| formula | symmetry | theory | remark | energy relative to the Imma structure [meV/atom] |
|---|---|---|---|---|
| monoclinic AgAuSn$_{4}$ | #12 | DFT (LDA) | doubtful: it includes the strain energy of another functional's geometry | -13.17 |